Simulation summary

Compound	Symmetry	Method	Calculated band-gap energy [eV]
NaSr₂IrO₆	P2₁/c, monoclinic	DFT-HSE06	1.21
CaTa₈O₁₈F₆	Pmmm, orthorhombic	DFT-HSE06	3.75